{"formula": "amorphous InGaZnO_x (In/Ga/Zn molar ratio 3/2/1)", "case": "O atom (bonded to 1 In, 2 Ga and 1 Zn at 1.86 to 2.32 Å), defect-free, quenched sample 5", "xc": "HSE06 on r²SCAN geometries", "remark": "such values missed their lab check; a learned potential made the glass", "¹⁷O C_Q [MHz]": -3.33}
{"formula": "amorphous In-Ga-Zn oxide (In:Ga:Zn = 2:1:3)", "case": "O atom (bonded to 1 In, 1 Ga and 1 Zn; 2.72 Å from the defect) at interstitial H (charge -1; as H on metal; nearest metals Zn at 1.7 Å, Zn at 1.8 Å, Zn at 1.9 Å, Ga at 3.5 Å and In at 3.5 Å)", "xc": "HSE06 on r²SCAN geometries", "remark": "such values missed their lab check; a learned potential made the glass; usually not the lowest form at this charge; includes a lasting rearrangement of the glass", "¹⁷O C_Q [MHz]": 5.99}
{"formula": "amorphous In-Ga oxide (In:Ga = 1:2)", "case": "O atom (bonded to 2 In and 1 Ga; 3.68 Å from the defect) at interstitial H (charge -1; as H on metal; nearest metals In at 1.7 Å, In at 2.3 Å, Ga at 3.0 Å, In at 3.1 Å and Ga at 3.1 Å)", "xc": "DFT-r2SCAN", "remark": "such values missed their lab check; a learned potential made the glass; usually not the lowest form at this charge", "¹⁷O C_Q [MHz]": 4.03, "ηQ": 0.28}
{"formula": "amorphous In2O3 (a-In2O3)", "case": "O atom (bonded to 3 In; 3.49 Å from the defect) at interstitial H (charge -1; as H on metal; nearest metals In at 1.9 Å, In at 2.8 Å, In at 2.8 Å, In at 3.1 Å and In at 3.5 Å)", "xc": "HSE06 on r²SCAN geometries", "remark": "such values missed their lab check; a learned potential made the glass; usually not the lowest form at this charge", "¹⁷O C_Q [MHz]": 5.79}
{"formula": "Ga-Zn-O in the amorphous phase (Ga:Zn at. ratio 1:5)", "case": "O atom (bonded to 4 Zn at 1.89 to 2.10 Å), defect-free, quenched sample 4", "xc": "DFT-r2SCAN", "remark": "such values missed their lab check; a learned potential made the glass", "¹⁷O C_Q [MHz]": -2.86, "ηQ": 0.72}
{"formula": "amorphous In-Ga-Zn oxide (In:Ga:Zn = 2:3:1)", "case": "O atom (bonded to 1 In and 2 Ga; 3.22 Å from the defect) at an O vacancy (charge +2; the missing O was bonded to 2 In and 2 Ga; nearest metals Ga at 2.1 Å, In at 2.3 Å, Ga at 2.4 Å, In at 2.7 Å and Ga at 3.3 Å)", "xc": "LAK on r²SCAN geometries", "remark": "such values missed their lab check; a learned potential made the glass", "¹⁷O C_Q [MHz]": 4.97}
{"formula": "amorphous In-Ga-Zn oxide (In:Ga:Zn = 1:4:1)", "case": "O atom (bonded to 3 Ga at 1.80 to 1.93 Å), defect-free, quenched sample 7", "xc": "DFT-r2SCAN", "remark": "such values missed their lab check; a learned potential made the glass", "¹⁷O C_Q [MHz]": 5.38, "ηQ": 0.38}
{"formula": "amorphous InGaZnO_x (In/Ga/Zn molar ratio 5/1/6)", "case": "O atom (bonded to 2 In, 1 Ga and 1 Zn; 3.96 Å from the defect) at interstitial H (charge -1; as H on metal; nearest metals In at 1.8 Å, In at 1.9 Å, In at 2.8 Å, Ga at 3.1 Å and In at 3.5 Å)", "xc": "LAK on r²SCAN geometries", "remark": "such values missed their lab check; a learned potential made the glass; usually not the lowest form at this charge; includes a lasting rearrangement of the glass", "¹⁷O C_Q [MHz]": 3.50}
{"formula": "amorphous InGaZnO4 of low density (5.53 g/cm³)", "case": "O atom (bonded to 2 Ga and 1 Zn; to 1 In, 2 Ga and 1 Zn without the defect; 3.20 Å from the defect) at an O vacancy with one H 2.6 Å away (charge -1; as H on metal; the missing O was bonded to 2 In and 1 Zn; the metals nearest to the vacant site are In at 1.5 Å, In at 1.9 Å, Zn at 3.3 Å, Zn at 3.4 Å and Zn at 3.5 Å)", "xc": "LAK on r²SCAN geometries", "remark": "such values missed their lab check; a learned potential made the glass; the structure isn't a minimum in HSE06; metals trap two of the electrons, and in HSE06 such forms are almost never as stable as charge +1", "¹⁷O C_Q [MHz]": 3.37}
{"formula": "Ga-Zn-O in the amorphous phase (Ga:Zn at. ratio 1:2)", "case": "O atom (bonded to 1 Ga and 2 Zn; to 1 Ga and 3 Zn without the defect; 3.58 Å from the defect) at an O vacancy holding one H (charge -1; as H on metal; the missing O was bonded to 3 Ga; nearest metals Ga at 1.5 Å, Ga at 1.9 Å, Ga at 2.0 Å, Zn at 2.5 Å and Zn at 3.4 Å)", "xc": "LAK on r²SCAN geometries", "remark": "such values missed their lab check; a learned potential made the glass; it may ionize in a larger cell; metals trap two of the electrons, and in HSE06 such forms are almost never as stable as charge +1", "¹⁷O C_Q [MHz]": 3.84}
{"formula": "amorphous In-Ga oxide (In:Ga = 1:1)", "case": "O atom (bonded to 2 In and 1 Ga; 3.30 Å from the defect) at an O vacancy with one H 3.2 Å away (charge -1; as H on metal; the missing O was bonded to 1 In and 2 Ga; the metals nearest to the vacant site are In at 1.7 Å, Ga at 1.7 Å, Ga at 2.2 Å, Ga at 2.6 Å and Ga at 3.5 Å)", "xc": "HSE06 on r²SCAN geometries", "remark": "such values missed their lab check; a learned potential made the glass; metals trap two of the electrons, and in HSE06 such forms are almost never as stable as charge +1; includes a lasting rearrangement of the glass", "¹⁷O C_Q [MHz]": 4.04}
{"formula": "Ga-Zn-O in the amorphous phase (Ga:Zn at. ratio 1:1)", "case": "O atom (bonded to 2 Ga and 1 Zn; 2.60 Å from the defect) at an O vacancy holding one H (charge +1; as H on metal; the missing O was bonded to 2 Ga and 1 Zn; nearest metals Ga at 1.8 Å, Ga at 1.9 Å, Zn at 2.6 Å, Zn at 2.9 Å and Ga at 3.3 Å)", "xc": "DFT-r2SCAN", "remark": "such values missed their lab check; a learned potential made the glass", "¹⁷O C_Q [MHz]": 3.50, "ηQ": 0.83}
{"formula": "amorphous InGaZnO_x (In/Ga/Zn molar ratio 10/1/1)", "case": "O atom (bonded to 3 In and 1 Zn at 2.12 to 2.18 Å), defect-free, quenched sample 7", "xc": "DFT-r2SCAN", "remark": "such values missed their lab check; a learned potential made the glass", "¹⁷O C_Q [MHz]": 2.52, "ηQ": 0.14}
{"formula": "amorphous In-Ga oxide (In:Ga = 3:1)", "case": "O atom (bonded to 3 In and 1 Ga; 3.00 Å from the defect) at an O vacancy holding one H (charge +1; as H on metal; the missing O was bonded to 4 In; nearest metals In at 2.2 Å, In at 2.4 Å, In at 2.6 Å, In at 2.7 Å and Ga at 2.9 Å)", "xc": "HSE06 on r²SCAN geometries", "remark": "such values missed their lab check; a learned potential made the glass", "¹⁷O C_Q [MHz]": 1.79}
{"formula": "In-Zn-O in the amorphous phase (In:Zn at. ratio 1:5)", "case": "O atom (bonded to 4 Zn; 2.59 Å from the defect) at an O vacancy holding two H (charge 0; as two H on metals; the missing O was bonded to 4 Zn; nearest metals Zn at 1.7 Å, Zn at 2.0 Å, Zn at 2.1 Å, Zn at 2.6 Å and In at 3.1 Å)", "xc": "LAK on r²SCAN geometries", "remark": "such values missed their lab check; a learned potential made the glass", "¹⁷O C_Q [MHz]": 0.92}
{"formula": "In-Zn-O in the amorphous phase (In:Zn at. ratio 1:1)", "case": "O atom (neighbours Zn at 1.95 Å (which has 4 O), Zn at 1.99 Å (4 O), In at 2.11 Å (5 O), Zn at 2.21 Å (5 O); 3.24 Å from the defect) at an O vacancy holding one H (charge -1; as H on metal; the missing O was bonded to 1 In and 2 Zn; nearest metals Zn at 1.8 Å, In at 2.4 Å, Zn at 2.4 Å, In at 3.4 Å and Zn at 3.7 Å)", "xc": "DFT-r2SCAN", "remark": "such values missed their lab check; a learned potential made the glass; it may ionize in a larger cell; metals trap two of the electrons, and in HSE06 such forms are almost never as stable as charge +1; the sign means little, as η is near 1", "¹⁷O C_Q [MHz]": -3.31, "ηQ": 0.95}